{"compound": "alpha-quartz GeO2", "space_group": "No. 152", "system": "pair made of aluminum substituting for germanium and nitrogen substituting for oxygen, charge +1, spin 1/2, about C1 symmetry, nucleus: O with 1 N at 1.33 Å and 1 Ge at 1.88 Å, part of the defect, 1.33 Å from the atom with the most spin", "method": "r2SCAN on HSE06 geometries", "quadrupole coupling eQVzz/h of ¹⁷O [MHz]": -12.5, "net spin on the atom (in its Voronoi cell) [electrons]": 0.285}
{"compound": "m-ZrO2", "system": "niobium substituting for zirconium, charge 0, spin 1/2, about C1 symmetry, nucleus: O with 1 Nb at 2.13 Å and 3 Zr at 2.16 to 2.27 Å, 2.13 Å from the atom with the most spin", "method": "DFT-HSE06", "remark": "the sign means little, as η is near 1", "quadrupole coupling eQVzz/h of ¹⁷O [MHz]": 1.16, "field-gradient asymmetry η": 0.91}